First-principles data

compound; symmetry; method; Re ε_r at 633 nm wavelength; optical dielectric constant (imaginary part, 633 nm)
intermetallic CoAu3Al6; P3m1, trigonal; r2SCAN meta-GGA; 8.1; 24
strontium copper germanide (Sr2Cu3Ge); Fmmm, orthorhombic; r2SCAN meta-GGA; -10; 12
CaGeSi; R-3m, rhombohedral; r2SCAN meta-GGA; 19; 8.9
strontium silver selenide (SrAg5Se4); Immm, orthorhombic; r2SCAN meta-GGA; 5.5; 2.0
intermetallic Y3Pt2; R-3, rhombohedral; r2SCAN meta-GGA; -4.1; 16
PdI2Br; Pmmn; r2SCAN+rVV10; -3.2; 5.8
barium silver tin arsenide (BaAg2SnAs); I4mm, tetragonal; r2SCAN+rVV10; 2.4; 13
YbFe4Al8; I4/mmm; r2SCAN meta-GGA; 1.2; 15
cobalt copper germanide (CoCuGe); P4/nmm, tetragonal; r2SCAN meta-GGA; -3.7; 23
YScZn4; Immm; r2SCAN meta-GGA; -6.8; 12
intermetallic La3Cu2Au3; Cmcm, orthorhombic; r2SCAN meta-GGA; -8.1; 12
Hf2CuSi4; Cmcm; r2SCAN meta-GGA; 5.1; 24
vanadium chromium boride (VCrB); Cmcm, orthorhombic; r2SCAN meta-GGA; 9.4; 34
Mg3Al5; P63/mmc; r2SCAN meta-GGA; -38; 25
intermetallic Pd3Ag5; Cmmm, orthorhombic; r2SCAN meta-GGA; -5.6; 13
Y2Cu3AgAl4; P-4m2; r2SCAN meta-GGA; -8.2; 8.2
intermetallic TaW; Imma, orthorhombic; r2SCAN meta-GGA; -1.3; 21
intermetallic Sc4Pt2In5; P2/m, monoclinic; r2SCAN meta-GGA; -4.2; 17
intermetallic Ga3Al4; Immm, orthorhombic; r2SCAN meta-GGA; -64; 23
copper zinc germanide (Cu5ZnGe); Cmmm, orthorhombic; r2SCAN meta-GGA; -15; 11
cubic Mn2NiGa; -; r2SCAN meta-GGA; 5.0; 14
intermetallic TaFe4Ga; F-43m, cubic; r2SCAN meta-GGA; -0.22; 22
Zr3BN; Cmcm, orthorhombic; r2SCAN meta-GGA; 4.7; 16
D023-VAl3; -; r2SCAN meta-GGA; 8.7; 25
intermetallic SrPtGaAl2; I4mm, tetragonal; r2SCAN meta-GGA; -11; 20
Ti4SbAsN2; P-6m2, hexagonal; r2SCAN meta-GGA; -0.25; 21
Au6ZnBi; P4/mmm; r2SCAN meta-GGA; -17; 17
nickel tin telluride (Ni2SnTe); P-6m2, hexagonal; r2SCAN meta-GGA; 0.99; 16
ScZrCo2; P4/mmm; r2SCAN meta-GGA; 11; 17
barium gold phosphide (Ba6Au5P); Immm, orthorhombic; r2SCAN meta-GGA; -2.0; 9.5
Sc6RuIr5; Cmmm; r2SCAN meta-GGA; -9.1; 13
intermetallic Pd6PtCu5; P2/m, monoclinic; r2SCAN meta-GGA; -12; 18